According to rev-vdW-DF2, the decomposition of SiH$_{4}$* to SiH$_{3}$* + H* over Ni/Si-terminated NiSi(111) in the presence of coadsorbed PF$_{3}$ (2.6 nm⁻²) (supercell area of 1.16 nm²) (remark: this method missed its lab check on clean surfaces' barriers) has an activation barrier from the adsorbed reactant of 0.27 eV, a reverse activation barrier from the separately adsorbed products of 1.62 eV and an energy of the transition state relative to the gas-phase reactant of -0.03 eV.